Within r2SCAN, orthorhombic RhTi<sub>3</sub>Ge<sub>2</sub> [Immm, orthorhombic] is found to have a worst-axis ρ<sub>0λ</sub> of 19.7 ×10⁻¹⁶ Ω m². Within r2SCAN, monoclinic AuPd<sub>6</sub>V<sub>2</sub> [C2/m, monoclinic] is found to have a Drude plasma frequency of 2.17 eV, an rms band velocity at the Fermi level of 2.01 ×10⁵ m/s, a resistivity–mean free path product (ρλ) of 24.0 ×10⁻¹⁶ Ω m², a minimum plasma frequency of 1.73 eV, a largest principal value of ω<sub>p</sub> of 2.67 eV and a ρ × λ (best axis) of 16.5 ×10⁻¹⁶ Ω m². Within r²SCAN shifted to the HSE06 gap, monoclinic CdCa<sub>4</sub>O<sub>5</sub> [C2/m, monoclinic] is found to have a direct absorption edge (α = 1 μm⁻¹) of 4.66 eV, a computed absorption onset energy minus bandgap of 0.16 eV, a direct absorption edge (α = 10 μm⁻¹) of 5.33 eV, an α<sub>dir</sub>(589 nm) of 0.00 per μm and a photovoltaic efficiency limit of a 0.5 μm film from direct optical transitions of 0.0 %. Within r2SCAN, tetragonal Ru<sub>3</sub>W [I4/mmm, tetragonal] is found to have a mean atomic volume of 14.1 Å³/atom. PuNiC2 [Amm2] was studied in r2SCAN, where its density of states at the Fermi level equals 0.46 per eV per atom. tetragonal GaIn<sub>2</sub>Ti<sub>5</sub> [I4/mmm, tetragonal] was studied in r2SCAN, where its worst-axis ρ<sub>0λ</sub> equals 43.6 ×10⁻¹⁶ Ω m². orthorhombic ScCuCaTe<sub>3</sub> [Cmcm, orthorhombic] was studied in r²SCAN with spin–orbit coupling, where its spin splitting of the valence band equals 0.00 meV, its valence-band linear Rashba/Dresselhaus spin-splitting coefficient equals 0.00 eV Å, its conduction-band spin splitting Δ<sub>c</sub> equals 0.00 meV and its spin-splitting parameter α of the conduction band equals 0.00 eV Å. La8Sn3Te4S [R-3m] was studied in r²SCAN+rVV10, where its interband part of Im ε(ω) at a photon energy of 3 eV equals 7.6 and its interband part of Im ε(ω) at a photon energy of 5 eV equals 8.1. Within r2SCAN, cubic Ga<sub>2</sub>CoTa<sub>3</sub>C [Fd-3m, cubic] is found to have a Drude plasma frequency of 2.32 eV, an rms band velocity at the Fermi level of 2.83 ×10⁵ m/s and a resistivity–mean free path product (ρλ) of 28.2 ×10⁻¹⁶ Ω m². Sr3Pd4Si2 [C2/m] was studied in r2SCAN (remark: metallic, and in good metals electrons carry most of the heat), where its Pugh's ductility index (B/G) equals 3.07, its speed of sound (longitudinal) equals 3.77 km s⁻¹, its v<sub>t</sub> equals 1.80 km s⁻¹, its average speed of sound equals 2.02 km s⁻¹, its Debye temperature equals 211 K and its minimal lattice thermal conductivity (k<sub>min</sub>) equals 0.51 W/(m·K). Within r2SCAN, tetragonal PdTiHf [I4mm, tetragonal] is found to have an interband part of Im ε(ω) at a photon energy of 0.5 eV of 30, an interband part of Im ε(ω) at a photon energy of 0.75 eV of 37, an interband part of Im ε(ω) at a photon energy of 1 eV of 34, an interband part of Im ε(ω) at a photon energy of 1.25 eV of 31, an interband part of Im ε(ω) at a photon energy of 1.5 eV of 37 and an interband part of Im ε(ω) at a photon energy of 2 eV of 23. LaSbO3 [P21/m] was studied in r²SCAN+rVV10, where its convex hull distance ΔE<sub>hull</sub> equals 73 meV/atom, its atomization energy per atom equals 5.74 eV per atom, its ρ<sub>calc</sub> equals 6.58 g/cm³ and its heat of formation with spin-orbit effects included equals -2.622 eV per atom.